Simulation summary

Compound	Space group	System	Functional	Rigidity modulus [GPa]	Tensile modulus [GPa]
Mg3B2I12	P-3	-	DFT-r2SCAN	5	12
CuBe2GaTe4	I-4	-	DFT-r2SCAN	35	87
Pt8ReO4(PO4)(SO4)6	P-4, tetragonal	-	DFT-r2SCAN	15	39
Mn13Pd7Cu	Imm2	-	DFT-r2SCAN	54	141
Cs2Fe2VO5(PO4)	C2/m	-	r2SCAN+U	21	51
rubidium silver iron fluoride RbAgFeF6	Imma, orthorhombic	-	DFT-r2SCAN	28	72
ordered Mg0.25Zn0.75O	Pm-3m, cubic	-	DFT-r2SCAN	88	229
CdMn2UO6	P-1	-	r2SCAN+U	34	92
CuScGaPN4	I-4, tetragonal	-	DFT-r2SCAN	68	181
SnMo6S8 Chevrel phase	-	-	r2SCAN+rVV10	14	38
Li4CrNbW2O12	P1, triclinic	-	r2SCAN+U	89	220
tantalum iridium indium boride TaIr12In3B2	R3m, rhombohedral	-	DFT-r2SCAN	133	345
lithium copper aluminum telluride LiCu5Al6Te12	C2, monoclinic	-	DFT-r2SCAN	24	62
calcium iron iridium germanide Ca2Fe3IrGe4	P1, triclinic	-	DFT-r2SCAN	53	134
Mn-Zn compound Mn3Zn	P4/mmm, tetragonal	-	DFT-r2SCAN	57	140
Hf2Ta4VW6	Cm	-	DFT-r2SCAN	85	226
VMoSiO5	C2/c, monoclinic	-	r2SCAN+U	87	224
K4Cr4Te7Se	P3m1, trigonal	-	r2SCAN+rVV10	25	63
zirconium tungsten carbide ZrWC2	R-3m, rhombohedral	-	DFT-r2SCAN	213.1	519
Ag4CdFe2HfO8	C2/m, monoclinic	-	DFT-r2SCAN	31	86
scandium niobium nitride ScNbN2	P63/mmc, hexagonal	non-spin-polarized	DFT-r2SCAN	203	491
gadolinium indium oxide Gd3In5O12	P-3m1, trigonal	-	DFT-r2SCAN	58	156
Fe7Ta3O18	P312	-	DFT-r2SCAN	60	160
copper nickel rhenium oxide Cu3Ni2Re2O12	Pn-3, cubic	-	r2SCAN+U	91	233